Simulation summary

Calculations on a surface Ru atom (bonded to 9 Ru, and to Al of the adsorbate; level with the adsorbate-free surface's top heavy atom) beside the adsorbed product of the step AlMe3 → AlMe2* + Me* on bare Ru(0001) (coverage 0.99 per nm²) with RPBE ΔSCF on r²SCAN+rVV10 geometries (remark: its lab check passed, but had no case like this; the product may have lower forms) yield a core-level Ru 3d5/2 binding energy (from the Fermi level, calibrated to one measured line) of 279.55 eV and a core-level Ru 3d5/2 binding-energy shift (relative to the substrate's own line) of -0.45 eV.
With rev-vdW-DF2, we obtain for ring-closed CH(SiCl2)CHCHCHCH adsorbed on the silicon-terminated (10-12) face of TaSi2 (remark: this method missed its lab check) a formation energy (against HCl(g), SiH4(g), CH4(g) and H2(g)) of 2.48 eV.
With r²SCAN with HSE06 band edges, we obtain for the B_Al defect in wurtzite aluminum nitride in P6_3mc (under the most favourable growth conditions for the dopant, Δμ_B = -1.72 eV and Δμ_Al = -2.23 eV relative to the elemental phases) (remark: not checked against measurements) a formation energy with Fermi level at valence band top (charge +1) of 1.91 eV, a formation energy with Fermi level at valence band top (charge 0) of 2.05 eV, a formation energy with Fermi level at valence band top (charge -1) of 8.16 eV and a formation energy with Fermi level in mid gap of 2.05 eV.
With LAK on r²SCAN geometries, we obtain for an O atom (bonded to 1 In and 3 Zn; 2.72 Å from the defect) at an O vacancy (charge +2; the missing O was bonded to 1 In and 3 Zn; nearest metals Zn at 2.1 Å, In at 2.2 Å, Zn at 2.3 Å, Zn at 2.4 Å and In at 3.4 Å) in amorphous indium zinc oxide with an atomic In:Zn ratio of 1:3 (remark: such values missed their lab check; a learned potential made the glass; includes a lasting rearrangement of the glass) a quadrupole coupling C_Q of ¹⁷O of 3.40 MHz.
Calculations on an O atom (neighbours Ga at 1.91 Å (which has 5 O), In at 2.16 Å (5 O), In at 2.17 Å (5 O), In at 2.22 Å (6 O)) in amorphous-phase InGaZnO4 (non-defective cell, melt-quench realization 4, spectrum broadened by 1 eV, photon energies calibrated using the experimental ZnO peak) with LAK with a full core hole on r²SCAN geometries (remark: such values missed their lab check; a learned potential made the glass) yield an onset of the O K-edge absorption (where the cross-section reaches 0.25 Mb) of 532.21 eV, a centroid of the O K-edge absorption (over 528 to 548 eV) of 538.66 eV, a peak energy of the O K-edge absorption (1st of 3 peaks) of 534.1 eV, a peak energy of the O K-edge absorption (2nd of 3 peaks) of 536.5 eV and a peak energy of the O K-edge absorption (3rd of 3 peaks) of 541.3 eV.
With scalar-relativistic r²SCAN, we obtain for a single gas-phase pair of neutral B and Sn atoms (for the lowest-energy unrestricted determinant found) a net number of unpaired spins (1.5 Å apart) of 1, a net number of unpaired spins (1.6 Å apart) of 1, a net number of unpaired spins (1.8 Å apart) of 3 and a net number of unpaired spins (2 Å apart) of 3.
With r²SCAN, we obtain for F trapped at a vacancy of Si in NiSi in Pnma (F next to 3 Ni, including the vacancy's formation, F taken from HF with release of H2, removed Si referred to the pure element) (remark: not checked against measurements) a solution energy (without zero-point energy) of 2.62 eV and a solution energy (with zero-point energy) of 2.55 eV.
Calculations on the B_Ti defect in rutile titanium dioxide in P4_2/mnm with r²SCAN yield a Bader charge of the B atom (defect charge +3) of 2.43 e and a Bader charge of the B atom (defect charge -1) of 2.43 e.